Simulation summary

Calculations on YZn(100)/SrMoO4(001) with r2SCAN+rVV10 with HSE06 band edges (remark: this method failed a lab check: a barrier's change between two metals on one substrate) yield a Schottky barrier Φ_n of 0.45 eV and a Schottky barrier Φ_p of 4.73 eV. Calculations on YSi on Si(110), with segregated Sc with r2SCAN with HSE06 band edges (remark: this method failed its lab check) yield a Schottky barrier Φ_n of 0.43 eV and a Schottky barrier Φ_p of 0.69 eV. Calculations on MoSe2 monolayer supported on Sb(0001) with r2SCAN+rVV10 with HSE06 band edges (remark: this method failed a lab check: a barrier's change between two contacts, against spectra) yield a Schottky barrier Φ_n of 0.384 eV and a Schottky barrier Φ_p of 1.421 eV. Calculations on Pt(111) on a SiC(110) (zinc blende type) substrate with r2SCAN+rVV10 with HSE06 band edges yield a Schottky barrier Φ_n of 0.97 eV. Experimentally, Pt on SiC (4H) has a Schottky barrier for electrons of 1.68 eV ((0001) face, laterally homogeneous, extrapolated to n=1, I/V). Calculations on MoSSe monolayer (S side down) supported on TiSe2 with r2SCAN+rVV10 with HSE06 band edges (remark: this method failed a lab check: a barrier's change between two contacts, against spectra) yield a Schottky barrier Φ_n of 1.022 eV and a Schottky barrier Φ_p of 0.925 eV. Calculations on ScPd3(100)/cubic CdSe(100) with r2SCAN+rVV10 with HSE06 band edges (remark: this method failed a lab check: a barrier's change between two metals on one substrate) yield a Schottky barrier Φ_n of 0.44 eV and a Schottky barrier Φ_p of 0.95 eV. With r2SCAN+rVV10 with HSE06 band edges, we obtain for Fm-3m NdSe(100) on F-43m ScNiSb(100) (remark: this method failed a lab check: a barrier's change between two metals on one substrate; 4f levels left out) a Schottky barrier Φ_n of 0.11 eV and a Schottky barrier Φ_p of 0.25 eV. Calculations on MoSi2(110)/BaCu2S2(001) with r2SCAN+rVV10 with HSE06 band edges (remark: this method failed a lab check: a barrier's change between two metals on one substrate) yield a Schottky barrier Φ_n of 1.40 eV and a Schottky barrier Φ_p of 0.63 eV. With r2SCAN with hybrid band edges, we obtain for amorphous Ca0.5Si0.5O0.91N0.39 deposited on GaN (remark: a learned potential made the glass; this method failed a lab check: barrier for electrons) a ΔE_c (Ca0.5Si0.5O0.91N0.39 minus GaN) of 2.137 eV. Calculations on Hf(10-10)/ZnGeN2(100) with r2SCAN+rVV10 with HSE06 band edges (remark: this method failed a lab check: a barrier's change between two metals on one substrate) yield a Schottky barrier Φ_n of 1.15 eV and a Schottky barrier Φ_p of 2.11 eV. With r2SCAN with hybrid band edges, we obtain for amorphous Si0.9Ca0.1O1.9 on Si (remark: a learned potential made the glass; this method failed its lab check) a ΔE_c (Si0.9Ca0.1O1.9 minus Si) of 2.688 eV and a ΔE_v (barrier for holes from Si into Si0.9Ca0.1O1.9) of 4.856 eV. With DFT-r2SCAN, we obtain for the TiSi(001) contact on Si(111) (remark: an idealized interface; this method failed its lab check) an electron injection barrier at the contact of 0.24 eV and a barrier height for hole injection from the contact of 0.53 eV.